tetragonal SrIrCoB2 (I-4m2) was studied in HSE06, where its ΔH_f equals -0.39 eV/atom.